DFT results

* iron platinum iridium telluride (FePtIrTe₅) (space group P3m1, no. 156): r2SCAN formation energy -0.27 eV/atom
* RhOF (space group Pmn2₁, no. 31): r2SCAN formation energy -1.29 eV/atom
* cadmium beryllium oxide (Cd₂BeO₃) (space group Cmc2₁, no. 36): r2SCAN formation energy -1.75 eV/atom
* molybdenum gold phosphide (MoAu₅P₄) (space group P1̄, no. 2): r2SCAN+rVV10 formation energy 0.01 eV/atom